DFT results

derived from HSE06, and from the study of doping limits (r²SCAN+rVV10, against HSE06's band edges) predicts that Mg3HgTe4 in P-43m has a separation of the n-type and p-type Fermi-level pinning energies of 0.84 eV.